| Compound | Space group | Theory | CBM effective mass [m0] |
|---|---|---|---|
| TaPb2AlO6 | No. 225 | r2SCAN meta-GGA | 0.28 |